DFT results

formula & space group & case & theory & electron affinity [eV] \\
\hline
monoclinic MoO$_{6}$Y$_{2}$ (1 0 0) & - & outermost layer O, subsurface O and Y, from the bulk band edges & r²SCAN & 3.8 \\
Cl$_{8}$Mn$_{3}$Na$_{2}$ (0001) & R$\bar{3}$m & outermost layer Na, subsurface 4 Cl, from the bulk band edges & r²SCAN+U & 1.3 \\